- In3Pt2Sc3 [Cmcm]: DFT (r2SCAN) E_form -0.80 eV per atom